Computed values

Formula & Symmetry & Functional & Result \\
\hline
SnTiO$_{3}$ & P4$_{2}$/n & r2SCAN+U & Wulff-shape surface energy Σγ_hkl A$_{hkl}$/ΣA_hkl 0.34 J m⁻²; largest {hkl} Wulff area fraction 75 %; flatness of the minimum-surface-energy crystal shape 1; elongation of the equilibrium crystal shape 2.62; Wadell sphericity of the Wulff polyhedron 0.78; energy of formation of a 5 nm nanocrystal -2.473 eV atom⁻¹ \\
GaEr & Cmcm & DFT-r2SCAN & Wulff-shape surface energy Σγ_hkl A$_{hkl}$/ΣA_hkl 1.14 J m⁻²; largest {hkl} Wulff area fraction 54 %; flatness of the minimum-surface-energy crystal shape 1.23; elongation of the equilibrium crystal shape 1.07; Wadell sphericity of the Wulff polyhedron 0.88; energy of formation of a 5 nm nanocrystal -0.523 eV atom⁻¹ \\
ReLiO$_{4}$ & P3$_{1}$21 & DFT-r2SCAN & Wulff-shape surface energy Σγ_hkl A$_{hkl}$/ΣA_hkl 0.22 J m⁻²; flatness of the minimum-surface-energy crystal shape 1; energy of formation of a 5 nm nanocrystal -1.952 eV atom⁻¹ \\
Hf2Si3Te & Cmcm & r2SCAN+rVV10 & Wulff-shape surface energy Σγ_hkl A$_{hkl}$/ΣA_hkl 0.54 J m⁻²; largest {hkl} Wulff area fraction 76 %; flatness of the minimum-surface-energy crystal shape 6.29; elongation of the equilibrium crystal shape 1.09; Wadell sphericity of the Wulff polyhedron 0.55; energy of formation of a 5 nm nanocrystal -0.561 eV atom⁻¹ \\